At the PBEsol ΔSCF on r2SCAN+rVV10 geometries level, a Cl atom (in ClF; bonded to F, and to O of the surface) of reacted ClF3 (split into ClF (on O) and 2 × F (on Hf)) on bare m-HfO₂(001) surface (coverage 0.95 per nm²) (remark: its lab check passed, but had no case like this; the surface is metastable, as it has a lower form; other products may be lower; less sure, as electrons probably drifted into a level that the hole pulls down) shows a core-level Cl 2p3/2 binding energy (from the vacuum level of the adsorbate-free surface, calibrated to one measured line) of 209.19 eV.